DFT results

Mg₂Cr₃N₅ (space group P6₃/mmc) / DFT (r2SCAN) / density 5.11 g/cm³ / energy above the lowest-energy combination of other phases 42 meV per atom / atomisation energy per atom 4.61 eV/atom / total density of states (TDOS) at E_F 0.35 per eV per atom
YFeGe₂ (space group P2₁/m), without spin polarization / DFT (r2SCAN) / density 6.82 g/cm³ / atomisation energy per atom 4.57 eV/atom / total density of states (TDOS) at E_F 0.348 per eV per atom
WCrAs₄ (space group C2/m) / DFT (r2SCAN) / density 8.81 g/cm³ / energy above the lowest-energy combination of other phases 66 meV per atom / atomisation energy per atom 3.93 eV/atom / total density of states (TDOS) at E_F 0.20 per eV per atom
BaBe₂O₃ (space group Cmcm) / DFT (r2SCAN) / density 4.13 g/cm³ / energy above the lowest-energy combination of other phases 101 meV per atom / atomisation energy per atom 5.85 eV/atom
Al₅B₈ (space group I4/mmm) / DFT (r2SCAN) / density 2.85 g/cm³ / energy above the lowest-energy combination of other phases 386 meV per atom / atomisation energy per atom 4.86 eV/atom / total density of states (TDOS) at E_F 0.18 per eV per atom
Se₄O₇ (space group P2₁) / DFT (r2SCAN) / density 4.01 g/cm³ / energy above the lowest-energy combination of other phases 74 meV per atom / atomisation energy per atom 3.33 eV/atom
ZnInGeAs₃ (space group Cm) / r2SCAN+rVV10 / density 5.47 g/cm³ / energy above the lowest-energy combination of other phases 26 meV per atom / atomisation energy per atom 3.17 eV/atom / total density of states (TDOS) at E_F 0.00 per eV per atom
K₃LaIrO₆ (space group R3̄c) / DFT (r2SCAN) / density 4.85 g/cm³ / atomisation energy per atom 4.65 eV/atom
Sc₄Hf₂C₄IBr (space group Pmma) / DFT (r2SCAN) / density 6.88 g/cm³ / energy above the lowest-energy combination of other phases 26 meV per atom / atomisation energy per atom 6.21 eV/atom / total density of states (TDOS) at E_F 0.24 per eV per atom
LiP₃H₂ (space group P2₁/c) / DFT (r2SCAN) / density 1.60 g/cm³ / energy above the lowest-energy combination of other phases 46 meV per atom / atomisation energy per atom 2.95 eV/atom
BaIrO3 (space group Pnma) / DFT (r2SCAN) / density 8.45 g/cm³ / energy above the lowest-energy combination of other phases -4 meV per atom / atomisation energy per atom 5.36 eV/atom / total density of states (TDOS) at E_F 0.55 per eV per atom; vs observed: BaIrO3 (5H, C2/m): density = 9.08 g/cm³ (crystallographic density)
Ca9Cd2CoZr12O36 (space group P1) / DFT (r2SCAN) / density 4.77 g/cm³ / energy above the lowest-energy combination of other phases 36 meV per atom / atomisation energy per atom 6.62 eV/atom
Tl₅Nb₄Se₈ (space group R3m) / r2SCAN+rVV10 / density 7.88 g/cm³ / energy above the lowest-energy combination of other phases 45 meV per atom / atomisation energy per atom 4.33 eV/atom / total density of states (TDOS) at E_F 0.39 per eV per atom
Li₆SbAs (space group I4₁/amd) / DFT (r2SCAN) / density 3.10 g/cm³ / energy above the lowest-energy combination of other phases 26 meV per atom / atomisation energy per atom 2.62 eV/atom
La₂Pd₂S₅ (space group P4₂/m) / r2SCAN+rVV10 / density 5.43 g/cm³ / energy above the lowest-energy combination of other phases 19 meV per atom / atomisation energy per atom 5.23 eV/atom
SrTaF7 (space group P21/m) / DFT (r2SCAN) / density 5.66 g/cm³ / atomisation energy per atom 5.60 eV/atom
YHf₃TiRu₅ (space group R3m) / DFT (r2SCAN) / density 11.58 g/cm³ / energy above the lowest-energy combination of other phases 51 meV per atom / atomisation energy per atom 6.65 eV/atom / total density of states (TDOS) at E_F 0.25 per eV per atom
BiO(NO3) (space group Aem2), no spin / r2SCAN+rVV10 / density 6.08 g/cm³ / atomisation energy per atom 3.89 eV/atom; vs observed: BiO(NO3) (phase not stated): density = 4.93 g/cm³ (298 K)
Ti₃Ge₂C₂ (space group R3̄m) / DFT (r2SCAN) / density 5.66 g/cm³ / atomisation energy per atom 5.99 eV/atom / total density of states (TDOS) at E_F 0.29 per eV per atom
Ta₁₂Ag₆N₅ (space group C2/m) / DFT (PBEsol) / density 14.27 g/cm³ / energy above the lowest-energy combination of other phases 115 meV per atom / total density of states (TDOS) at E_F 0.41 per eV per atom
Pd₂Cu (space group P3̄m1) / revTPSS / density 11.25 g/cm³ / total density of states (TDOS) at E_F 1.17 per eV per atom
KInF₃ (space group P2₁/c) / r2SCAN+rVV10 / density 3.94 g/cm³ / energy above the lowest-energy combination of other phases 74 meV per atom / atomisation energy per atom 3.98 eV/atom
SrN₄ (space group I4₁/amd) / r2SCAN+rVV10 / density 2.60 g/cm³ / energy above the lowest-energy combination of other phases 129 meV per atom / atomisation energy per atom 4.54 eV/atom / total density of states (TDOS) at E_F 0.46 per eV per atom
ZnGeF₆ (space group R3̄) / r2SCAN+rVV10 / density 4.61 g/cm³ / energy above the lowest-energy combination of other phases -100 meV per atom / atomisation energy per atom 4.08 eV/atom
MgIn₂Te₄ (space group R3̄m) / r2SCAN+rVV10 / density 5.34 g/cm³ / energy above the lowest-energy combination of other phases 10 meV per atom / atomisation energy per atom 3.04 eV/atom; vs observed: MgIn2Te4 (β-Cu2HgI4 type, I-42m): density = 5.39 g/cm³
La₂Se₃ (space group Pnma) / r2SCAN+rVV10 / density 6.11 g/cm³ / energy above the lowest-energy combination of other phases -69 meV per atom; vs observed: La2Se3 (I-43d): density = 6.32 g/cm³
CaLu₄ZrN₆ (space group C2/m) / DFT (r2SCAN) / density 9.49 g/cm³ / energy above the lowest-energy combination of other phases 15 meV per atom / atomisation energy per atom 6.41 eV/atom
Sr₂Bi₂O₅ (space group Pnma) / DFT (r2SCAN) / density 6.55 g/cm³ / energy above the lowest-energy combination of other phases -26 meV per atom / atomisation energy per atom 4.61 eV/atom; vs observed: Sr2Bi2O5 (phase not stated): density = 6.628 g/cm³ (from XRD lattice parameters)
Bi₄Si₃O₁₂ (space group I4̄3d) / DFT (r2SCAN) / density 6.74 g/cm³ / energy above the lowest-energy combination of other phases -24 meV per atom / atomisation energy per atom 5.19 eV/atom; vs observed: density = 6.6 g/cm³ (eulytite, 298 K)
Ti₃TaN₄ (space group Pm3̄m) / r2SCAN+rVV10 / density 8.10 g/cm³ / energy above the lowest-energy combination of other phases 62 meV per atom / atomisation energy per atom 7.10 eV/atom / total density of states (TDOS) at E_F 0.42 per eV per atom
AlSiNTe₂ (space group P3m1) / r2SCAN+rVV10 / density 4.15 g/cm³ / energy above the lowest-energy combination of other phases 476 meV per atom / atomisation energy per atom 3.95 eV/atom
atokite (Pd₃Sn) / DFT (r2SCAN) / density 11.35 g/cm³ / energy above the lowest-energy combination of other phases -41 meV per atom / atomisation energy per atom 4.39 eV/atom / total density of states (TDOS) at E_F 0.21 per eV per atom